With r2SCAN+rVV10, we obtain for initially bare Rh(100), after adsorbing 27.9 F per nm² (1.15 nm² cell) (remark: a rebuilt layer, which a real surface needn't reach; from a provisional projection; its electronic state is in doubt; r2SCAN+rVV10's magnetism here may be an artefact) a mean F-Rh ICOHP (added F bonded to 2 Rh) of -2.53 eV and a mean F-Rh bond order ICOBI (added F bonded to 2 Rh) of 0.34.